C₁₁H₁₂FAtN₄O₃ (P1, #1) by rVV10 (remark: doubtful: the cell isn't fully relaxed) -> softest optical mode frequency at q = 0 (negative if unstable) 41.14 cm^-1
CoTi₃Hf₃Sb₂ (P6̄2m, #189) by PET-OMat-S (machine-learned potential) -> softest optical mode frequency at q = 0 (negative if unstable) 83.63 cm^-1
BaCd2P2 (P-3m1) by PBEsol -> softest optical mode frequency at q = 0 (negative if unstable) 67.25 cm^-1
YCa₂SbO₆ (Fm3̄m, #225) by PBEsol -> softest optical mode frequency at q = 0 (negative if unstable) -228.9 cm^-1, average electronic part of the relative permittivity 4.030, lowest photon energy hν with α ≥ 10 μm⁻¹ 4.893 eV, reflectance at 589 nm 12.51 %, optical constant n at 589 nm 2.094, absorption index k at 589 nm 0.000